- 2H-SiC [#186], +1.5% equibiaxial strain in (10-10), other strain components zero: HSE06@PBE computed bandgap 3.1 eV; vs measured: unstrained SiC (2H, P63mc): band gap = 3.2 eV